| compound | symmetry | case | theory | volume [Å³ per atom] |
|---|---|---|---|---|
| TaMo₅ | No. 10 | uniaxial strain ε = -2% along [100] | r2SCAN | 15.9 |
| RbMg₄P₂As | No. 123 | uniaxial strain ε = +3.6% along [100] | PBEsol+D3(BJ) | 23.9 |
| YSc₂InN₄ | No. 119 | (001) plane strained biaxially by -2.4% | PBEsol | 11.9 |
| Au₂Ag | No. 139 | - | AM05 | 16.9 |
| Li₂N₃Br | No. 127 | - | optB88-vdW | 14.8 |
| MgAg₂GeS₄ | No. 121 | - | HSE06 | 22.6 |
| Ga₃AlNAs₃ | No. 38 | - | r2SCAN | 19.7 |
| ordered AlP₀.₂₅As₀.₇₅ | No. 160 | (0001) plane strained biaxially by +1% | MS-PBEl | 23.1 |
| ZnNbF₆ | No. 149 | (0001) plane strained biaxially by +0.8% | PBEsol | 13.0 |
| Au3NbTe4 | P-43m | - | PBEsol | 29.7 |
| half-Heusler MgPtSb | No. 216 | - | PET-OMat-S (machine-learned potential) | 21.4 |
| TaWRu₄Pt₂ | No. 139 | - | PBEsol | 14.4 |